Computed values

r²SCAN gives the recoil ejection of Sr from the surface of bare tetragonal SrTiO3(001), SrO-ended (momentum imparted along the outward normal to Sr lying 0.19 Å below the uppermost atom and held to the surface by 8 Sr-O bonds, 1.21 nm² surface cell at 0 K) a ⟨d(Sr-O)⟩ to the surface before the kick of 2.69 angstrom, a QTAIM charge of the kicked Sr atom prior to the kick of 1.62 e and an average Bader charge on the bonded O neighbours prior to recoil of -1.34 e.